Simulation summary

Q: What does r2SCAN ΔSCF on r2SCAN+rVV10 geometries give for a surface Hf atom (bonded to 6 O, and to Cl of the adsorbate; 1.3 Å below the adsorbate-free surface's top heavy atom) beside reacted SiH3Cl (split into SiH3 (on O) and Cl (on Hf)) on amorphous HfO₂ with 6.7 OH groups/nm² (adsorbate coverage of 0.84 per nm²) (remark: its lab check passed, but had no case like this; one small patch, and a learned potential made the glass; other products may be lower; less sure for a transition metal in a compound)?
A: The core-level Hf 4f7/2 binding-energy shift (relative to the substrate's own line) is 0.89 eV, the initial-state part of the Hf 4f7/2 shift (relative to the substrate's own line) is 0.68 eV and the final-state (screening) part of the Hf 4f7/2 shift (relative to the substrate's own line) is 0.21 eV.